* reduced-density amorphous InGaZnO4 (ρ = 5.24 g cm⁻³), In atom (with a share of the trapped electrons; neighbours O at 2.06 and 2.15 Å; H at 1.89 Å; nearest metal In at 2.76 Å; 1.55 Å from the defect) at an O vacancy holding one H (charge -1; as H on metal; the missing O was bonded to 2 In and 2 Zn; nearest metals In at 1.5 Å, In at 2.1 Å, Zn at 2.5 Å, Zn at 2.6 Å and Ga at 3.9 Å): LAK ΔSCF on r2SCAN geometries (remark: not checked against measurements; a learned potential made the glass; metals trap two of the electrons, and in HSE06 such forms are almost never as stable as charge +1; without the cell's charged background, about 0.2 eV higher per unit of positive charge) ΔBE(In 3d) relative to the In mean in the defect-free film 0.33 eV